First-principles data

Within r2SCAN0, Hf7TaO16 [P1] is found to have a formation energy of -3.74 eV per atom.

Within r2SCAN, Zr2Ni3Al5 [Cmc21] is found to have a formation energy of -0.64 eV per atom.

Within r2SCAN, BaAg2O2 [I41/amd] is found to have a formation energy of -1.28 eV per atom.

Gd3Y13O24 [#1] was studied in r2SCAN, where its formation energy equals -3.84 eV per atom.

MoNi2Rh [#25] was studied in r2SCAN, where its formation energy equals -0.10 eV per atom.

TaNbO5 [#62] was studied in r2SCAN, where its formation energy equals -2.90 eV per atom.

Within r2SCAN, Dy5Ge3C [P63/mcm] is found to have a formation energy of -0.87 eV per atom.

Within r2SCAN+rVV10, Zr2MoPd [Fm-3m] is found to have a formation energy of -0.35 eV per atom.

Ni7Ge [Cmmm] was studied in r2SCAN, where its formation energy equals -0.09 eV per atom.

Zr2Ta3Si4 [#62] was studied in r2SCAN, where its formation energy equals -0.85 eV per atom.

Within r2SCAN, CaCu2Zn3 [#191] is found to have a formation energy of -0.24 eV per atom.

BiNbO4 [#2] was studied in r2SCAN, where its formation energy equals -2.30 eV per atom.